Simulation summary

Compound  Symmetry  Method  Formation energy [eV/atom]
VZrCN  R3m  r2SCAN  -1.1